Crystal  Symmetry  Functional  N(E) within ~0.2 eV of EF [states/eV per atom]
HfCuGe  P6̄m2  optB88-vdW  0.463